Calculated properties

Task: estimate the SG4 result for Nb8Ni3Ru (C2/m) (remark: doubtful: the cell and its end members may not have kept one structure).
Answer: ΔE_mix vs. I4/mmm Nb2Ru and I4/mmm Nb2Ni 41.23 meV atom⁻¹